First-principles data

compound  case  functional  remark  baseline mean ICOHP per surviving Mo–S back bond, prior to modification, surface Mo that goes on to bond 1 added F [eV]  final-state average ICOHP of the unbroken back bonds to S of surface Mo atoms having 1 added F neighbours [eV]
1L-MoS2 after adsorption of 5.7 F/nm²  1.40 nm² slab cell  r2SCAN+rVV10  a rebuilt layer, which a real surface needn't reach; from a provisional projection; its electronic state is in doubt  -3.46  -3.68